DFT results

Task: estimate the ωB97M-V//r2SCAN+rVV10 result for CO adsorbed on fluorinated bixbyite Y2O3(111) with 3.1 bridging F per nm² (coverage 0.52 per nm², intact) (remark: not checked against measurements).
Answer: adsorption energy, negative when adsorption is favourable -0.39 eV

Q: What does ωB97M-V//r2SCAN+rVV10 give for NiCp2 adsorbed on bare Ge(100), with buckled dimers (p(2×2)) (coverage 0.78 per nm², intact) (remark: the same calculation in r2SCAN+rVV10 missed its lab check; partly dissociated, with a bond stretched by over 18%)?
A: The adsorption energy, negative when adsorption is favourable is -1.52 eV.

Q: What does r2SCAN+rVV10 give for TiI4 on 2×1-reconstructed Si0.5Ge0.5(100) with both atoms of each dimer capped by one H (coverage 0.82 per nm², intact) (remark: not checked against measurements; one random arrangement of the alloy)?
A: The adsorption energy, negative when adsorption is favourable is -0.49 eV.

Task: estimate the r2SCAN+rVV10//rev-vdW-DF2 result for AlI3 adsorbed on Al/Rh-terminated RhAl(110) precovered with 2.8 Me-amd per nm² (1.77 nm² cell, Me-amd: N,N'-dimethylacetamidinate) (remark: the same calculation in rev-vdW-DF2 missed its lab check on clean surfaces; it may split as it lands).
Answer: surface binding energy of the adsorbate, Eb (negative if bound) -3.00 eV

Q: What does rev-vdW-DF2 give for ZrCl4(ads) on clean W(110) (coverage 0.88 per nm², intact) (remark: the same calculation in r2SCAN+rVV10 missed its lab check; partly dissociated, with a bond stretched by over 18%)?
A: The adsorption energy, negative when adsorption is favourable is -3.08 eV.

Task: estimate the RPA+rSE@PBEsol//r2SCAN+rVV10 result for aniline adsorbed on fluorinated monoclinic HfO2(001), with 7.6 bridging F per nm² (coverage 0.95 per nm², intact) (remark: not checked against measurements; one of several forms of this termination; the surface is metastable, as it has a lower form).
Answer: adsorption energy, negative when adsorption is favourable -1.63 eV

Q: What does optB88-vdW//rev-vdW-DF2 give for Al(C2H5)3 adsorbed on the (100) facet of RuAl with Al as the terminating layer (remark: the same calculation in rev-vdW-DF2 missed its lab check)?
A: The surface binding energy of the adsorbate, Eb (negative if bound) is -1.69 eV and the reaction energy of formation from solid aluminum, gaseous CH4 and gaseous H2 is 2.51 eV.

Task: estimate the r2SCAN+rVV10 result for WCl6 adsorbed on bare anatase TiO2(101) (coverage 0.86 per nm², intact) (remark: not checked against measurements; at best metastable, as a reacted form is lower in r2SCAN+rVV10).
Answer: adsorption energy, negative when adsorption is favourable -0.79 eV

Task: estimate the vdW-DF2 result for atomic O adsorbed on bare Re(0001) (coverage 0.95 per nm²) (remark: the same calculation in r2SCAN+rVV10 missed its lab check).
Answer: adsorption energy, negative when adsorption is favourable -6.28 eV and adsorption energy referenced to half a gas-phase O2 molecule -3.58 eV

Q: What does rev-vdW-DF2//r2SCAN+rVV10 give for HF adsorbed on fluorinated rutile GeO2(110), with 5.6 terminal F and 5.6 bridging F per nm² (coverage 0.93 per nm², intact) (remark: not checked against measurements; depends on the slab's thickness)?
A: The adsorption energy, negative when adsorption is favourable is -0.26 eV.

Q: What does rev-vdW-DF2//r2SCAN+rVV10 give for MoF6 on free-standing graphene (coverage 0.77 per nm², intact) (remark: not checked against measurements)?
A: The adsorption energy, negative when adsorption is favourable is -0.55 eV.

Task: estimate the optB88-vdW//rev-vdW-DF2 result for MoF4 on Si-terminated tetragonal MoSi2(112) (remark: the same calculation in rev-vdW-DF2 missed its lab check; some starts fell apart, so it may be short-lived).
Answer: surface binding energy of the adsorbate, Eb (negative if bound) -3.02 eV and reaction energy of formation from solid molybdenum, gaseous HF and gaseous H2 -3.04 eV